Computed values

GaFeV (I4mm, tetragonal)
functional: GGA-PBEsol
volume: 12.1 Å³/atom